Calculated properties

crystal & space group & theory & remark & ω_max(Γ) [cm^-1] \\
\hline
delta′-niobium nitride & - & PET-MAD-S 1.6 (machine-learned potential) & without LO-TO splitting & 663 \\
tetragonal WMoC & #119 & PET-MAD-S 1.6 (machine-learned potential) & without LO-TO splitting & 714 \\
AlB2-type tantalum diboride & - & PET-OMAD-S (machine-learned potential) & without LO-TO splitting & 777 \\
tetragonal VRuN & #129 & PET-OMAD-S (machine-learned potential) & without LO-TO splitting & 598 \\